DFT results

When monoclinic Y6Ge3Se2S (C2/m, #12) (+0.75% (001) biaxial strain) is calculated with HSE06, the density of states within about 0.4 eV of the Fermi energy is 0.152 states/eV per atom, the E_strain is 1.121 meV/atom and the mean in-plane normal stress in the tension-positive convention is 1.009 GPa.
When rhombohedral In3Sn2GeSb3 (R3, #146) is calculated with r2SCAN, the density of states within about 0.4 eV of the Fermi energy is 0.357 states/eV per atom, the highest Γ-point phonon frequency of the simulation cell is 146.4 cm^-1 and the E_mix (ref. InSnSb and InGeSb, both P3m1) is 8.075 meV/atom.
We ran r2SCAN on monoclinic NaAuF2 (P21/m, #11) and found that its density of states within about 0.4 eV of the Fermi energy is 0.264 states/eV per atom and its highest Γ-point phonon frequency of the simulation cell is 355.6 cm^-1.
We ran r2SCAN+SOC on anti-NiAs-type niobium mononitride and found that its density of states within about 0.4 eV of the Fermi energy is 0.193 states/eV per atom.
When orthorhombic V3Ag2 (Fmmm, #69) is calculated with r2SCAN+SOC, the density of states within about 0.4 eV of the Fermi energy is 0.774 states/eV per atom.
When WTaC2 (P-3m1) is calculated with r2SCAN+rVV10, the density of states within about 0.4 eV of the Fermi energy is 0.390 states/eV per atom.
We ran LDA on orthorhombic Rb2AuBr3Cl (Amm2, #38) and found that its density of states within about 0.4 eV of the Fermi energy is 0.281 states/eV per atom.
When rhombohedral Ta2NbV3 (R-3m, #166) is calculated with PBEsol, the density of states within about 0.4 eV of the Fermi energy is 1.118 states/eV per atom, the isotropic shear modulus μ (Hill approximation) is 57.76 GPa, the Young's modulus (Voigt–Reuss–Hill average) is 158.5 GPa, the highest Γ-point phonon frequency of the simulation cell is 383.0 cm^-1, the E_mix (ref. TaV2 and TaNb2, both Fd-3m) is 16.79 meV/atom and the ν_VRH is 0.372.
We ran r2SCAN+rVV10 on orthorhombic ReAl5 (Amm2, #38) and found that its density of states within about 0.4 eV of the Fermi energy is 0.197 states/eV per atom.
When cubic Nb3CrC4 (Pm-3m, #221) is calculated with HSE06, the density of states within about 0.4 eV of the Fermi energy is 0.243 states/eV per atom, the spin polarization near the Fermi level is -13.77 %, the highest Γ-point phonon frequency of the simulation cell is 630.9 cm^-1 and the highest spin magnetic moment among all atomic sites is 2.512 μ_B.
We ran MS1 on orthorhombic WIn2BiO8 (Cmmm, #65) and found that its density of states within about 0.4 eV of the Fermi energy is 0.106 states/eV per atom.
We ran r2SCAN on monoclinic ordered Y3GeTe1.5Se0.5 (C2, #5) and found that its density of states within about 0.4 eV of the Fermi energy is 0.323 states/eV per atom, its highest Γ-point phonon frequency of the simulation cell is 212.0 cm^-1 and its E_mix (ref. Y3GeTe2 and Y3GeSe2, both Immm) is 11.34 meV/atom.
When monoclinic Sc6Cr2InS3 (C2/m, #12) is calculated with r2SCAN (remark: not the ground state), the density of states within about 0.4 eV of the Fermi energy is 0.594 states/eV per atom, the spin polarization near the Fermi level is -1.43 % and the highest spin magnetic moment among all atomic sites is 4.149 μ_B.
When Fe6AlGaSi4 (I4/mmm) is calculated with TPSS, the density of states within about 0.4 eV of the Fermi energy is 0.616 states/eV per atom.
We ran HSE06 on Nb6Pt3CuNi2 (C2/m) (at 20 GPa) and found that its density of states within about 0.4 eV of the Fermi energy is 0.439 states/eV per atom.
When W2Nb2S4TeSe3 (Pm) is calculated with HSE06, the density of states within about 0.4 eV of the Fermi energy is 0.273 states/eV per atom.